First-principles data

Within PBEsol, SrFeN2 [Cmce] is found to have a density of states within about 0.4 eV of the Fermi level of 0.630 states/eV per atom.

Within vdW-DF3-opt1, Ti3Ru2Pt [P4/mmm] is found to have a density of states within about 0.2 eV of the Fermi level of 0.971 states/eV per atom.